Simulation summary

With DFT-LDA, we obtain for Lu2SbBi [R-3m, No. 166] a calculated band-gap energy of 0.00 eV.
Calculations on ordered ZnSi0.5Ge0.5P2 [Pm, No. 6] (1/1 superlattice) with HSE06 hybrid DFT yield a calculated band-gap energy of 0.00 eV.
Calculations on ordered BaMo0.5W0.5O4 [I-4, No. 82] (1/1 superlattice) with HSE06 hybrid DFT yield a calculated band-gap energy of 5.83 eV.
With SG4, we obtain for ordered Cu2Sn0.5Ge0.5STe2 [Pmm2, No. 25] (1/1 superlattice) a calculated band-gap energy of 0.00 eV.
With HSE06 hybrid DFT, we obtain for Cs2Tl2NiPdSe4 [Pmm2] (1 + 1 superlattice) a calculated band-gap energy of 1.07 eV.
Calculations on Pd2LaSbAs [P4/nmm, No. 129] with HSE06 hybrid DFT yield a calculated band-gap energy of 0.00 eV.
Calculations on ordered Ba0.5Sr0.5FeCoP2 [C222, No. 21] (2/2 superlattice) with DFT (PBEsol) yield a calculated band-gap energy of 0.00 eV.
Calculations on ordered SnZnTe0.5S0.5Se [P3m1, No. 156] (1/1 superlattice) with HSE06 hybrid DFT yield a calculated band-gap energy of 0.36 eV.
Calculations on CeSnO4 [R-3m] (1 + 1 superlattice) with r²SCAN0 yield a calculated band-gap energy of 4.36 eV.
Calculations on K6OSeS [P3m1] (1 + 1 superlattice) with CAM-B3LYP yield a calculated band-gap energy of 5.67 eV.
With GAM, we obtain for PbLiNaGeBr3Cl3 [R3, No. 146] (1/1 superlattice) a calculated band-gap energy of 3.18 eV.
Calculations on CaWO4 [I41/a] with AM05 yield a calculated band-gap energy of 4.07 eV.